Calculated properties

Q: What does DFT-HSE06 give for SbO(PO4) (No. 19) (temperature: 300)?
A: The component of the lattice thermal conductivity tensor along c at room temperature (DFT-HSE06, BTE) is 4.69 W/m·K.